Crystal	Space group	Case	Theory	Average DOS within approximately ±0.2 eV of the Fermi level [states/eV per atom]
tetragonal WSi2(101) surface	I4/mmm	14.8 Å slab	LDA	0.373